* low-density non-crystalline InGaZnO4 (mass density 4.75 g/cm³), O atom (bonded to 2 In and 2 Zn; 3.41 Å from the defect) at an O vacancy (charge +2; the missing O was bonded to 3 In; nearest metals In at 2.2 Å, In at 2.3 Å, In at 2.6 Å, Ga at 3.3 Å and Zn at 3.7 Å): LAK on r2SCAN geometries (remark: such values missed their lab check; a learned potential made the glass; includes a lasting rearrangement of the glass) C_Q (e²qQ/h) of ¹⁷O -3.21 MHz